Computed values

BaLa$_8$CoSi$_6$O$_{26}$ in P1, #1 by r2SCAN+U -> formation energy -3.5 eV per atom
Bi$_4$MnSe$_7$ in C2/m, #12 by r2SCAN+rVV10 shifted to the HSE06 gap -> computed E$_{onset}$ − E$_g$ 0.27 eV, optical absorption edge at 10 μm⁻¹ (direct transitions only) 1.86 eV, optical absorption coefficient for vertical transitions at a wavelength of 589 nm 26 per μm, ideal solar cell efficiency for a 0.5 μm thick absorber with direct absorption only 26.3 %